Simulation summary

AuPSeS [P1, triclinic] by HSE06+D3(BJ) (remark: doubtful: it includes the strain energy of another functional's geometry) -> energy of mixing from AuPS2 and AuPSe2 in the Pm structure 1.316 meV/atom